Within r2SCAN+rVV10, Ti5As2 (space group Cmmm) is found to have a largest atomic moment of 0.63 μB, a magnetisation of 0.00 T, a size of the spin polarisation at Fermi level of 0.00 % and a lead of parallel spins over the best other order of -21 meV per magnetic atom.
Within r²SCAN, a Ti3MoMn6Al2(20-21) slab (space group P3m1) is found to have a surface energy of 2.18 J/m².
Within PBEsol, Cr3Be3C (space group Fd-3m) is found to have a density of 5.15 g/cm³, an energy above competing phases of 0 meV/atom and a states at Fermi level of 0.31 per eV per atom.
CuFeTeS (space group P3m1) was studied in r²SCAN, where its shear modulus equals 16 GPa and its Young's modulus equals 44 GPa.
Within r²SCAN, Li4CoFeS4 (space group I-4) is found to have a largest atomic moment of 3.19 μB, a magnetisation of 0.07 T and a lead of parallel spins over the best other order of -115 meV per magnetic atom.
Ti16CrAl15 (space group P4/mmm) (double counting: fixed, bands: pbesol, kelvin: 600) was studied in PBEsol+DMFT at 600 K with a fixed double counting, where its magnetic ions' share of the states at the poorer edge of the gap by DMFT, taken as 0 if there is no gap or a wide band sets it equals 0.00 %.
Within r²SCAN, SrO (space group Pm-3m) is found to have a density of 5.76 g/cm³, an energy above competing phases of 381 meV/atom and a cohesive energy of 4.91 eV/atom. In experiments on SrO (Fm-3m), the cohesive energy is 240 kcal/mol. In experiments on SrO (rock-salt, Fm-3m), the density is 5.1 g/cm³.
La2FeRhTe6 (space group Pmn2_1) was studied in r2SCAN+rVV10, where its magnetic moment equals 0.32 μB per atom.
Within r²SCAN, Eu3Dy2Si3 (space group P4/mbm) is found to have a volume of 27.0 Å³ per atom.
CsCuFe2Se3S (space group Pc) was studied in r²SCAN, where its calculated band gap equals 0.67 eV.
Within r²SCAN, a Na4Li2Cu4SiTe7(710) slab (space group C222_1) is found to have a surface energy of 0.31 J/m².
Within r²SCAN, SrCoPd (space group P4/nmm) is found to have a density of 6.22 g/cm³, an energy above competing phases of 355 meV/atom, a cohesive energy of 3.59 eV/atom and a states at Fermi level of 0.50 per eV per atom.
Within r2SCAN+U+rVV10, Co2ClF3 (space group C2/m) is found to have a magnetic moment of 0.08 μB per atom.
Within r²SCAN, YTiN2 (space group P6_3/mmc) is found to have a formation energy of -1.70 eV per atom.
RhAs4 (space group P1) was studied in r2SCAN+rVV10, where its volume equals 20.1 Å³ per atom.
BaSnMoO6 (space group P-1) was studied in r²SCAN, where its formation energy equals -2.40 eV per atom.
Within r2SCAN+rVV10, Li2InAlTe4 (space group Pc) is found to have a bulk modulus of 29 GPa.
Within r²SCAN, Cs3Ag3Bi2 (space group C2/m) is found to have a density of 5.69 g/cm³ and a cohesive energy of 2.21 eV/atom.
Within r2SCAN+rVV10, MgSi2Se5 (space group C2/m) is found to have a density of 3.82 g/cm³, an energy above competing phases of 43 meV/atom and a cohesive energy of 3.83 eV/atom.
Within r2SCAN+rVV10, Ga2TaSe5 (space group Pc) is found to have a magnetic moment of 0.00 μB per atom.
Y2MoO5(O2) (space group P21) was studied in r2SCAN+rVV10, where its magnetic moment equals 0.00 μB per atom.
CaF2 (space group C2/m) was studied in r²SCAN, where its formation energy equals -4.15 eV per atom. Measurements on CaF2 (Fm-3m) find a formation enthalpy of -1215 kJ/mol (298.15 K).
TaFe2As3 (space group I4/mmm) was studied in r2SCAN+rVV10 (remark: the magnetic order is undecided), where its largest atomic moment equals 2.68 μB, its magnetisation equals 0.62 T, its size of the spin polarisation at Fermi level equals 19 % and its lead of parallel spins over the best other order equals 2 meV per magnetic atom.
MnPdPt (space group Pmmm) was studied in r²SCAN, where its energy above competing phases equals 8 meV/atom and its states at Fermi level equals 0.41 per eV per atom.
BaB2 (space group P6_3/mmc) was studied in r²SCAN, where its magnetic moment equals 0.00 μB per atom.
AuBO2 (space group P21) was studied in r²SCAN, where its density equals 9.16 g/cm³, its energy above competing phases equals 52 meV/atom, its cohesive energy equals 5.39 eV/atom and its states at Fermi level equals 0.10 per eV per atom.
Within r2SCAN+rVV10, SeI2O6 (space group C2/c) is found to have a magnetic moment of 0.00 μB per atom.
Sc4CS3 (space group C2/m) was studied in r²SCAN, where its volume equals 16.6 Å³ per atom.
Bi3ScO6 (space group R-3) was studied in r²SCAN, where its density equals 7.95 g/cm³, its energy above competing phases equals 59 meV/atom and its cohesive energy equals 4.66 eV/atom.
Ti7CrC8 (space group Fm-3m) (double counting: fixed, bands: r2scan, kelvin: 600) was studied in r2SCAN+DMFT at 600 K with a fixed double counting, where its magnetic ions' share of the states at the poorer edge of the gap by DMFT, taken as 0 if there is no gap or a wide band sets it equals 0.00 %.
Within r2SCAN+rVV10, BiInSe2 (space group C2/m) is found to have a formation energy of -0.48 eV per atom.
Within r2SCAN+U, Li2FeF4 (space group P42/mnm) is found to have a density of 2.68 g/cm³ and an energy above competing phases of 126 meV/atom.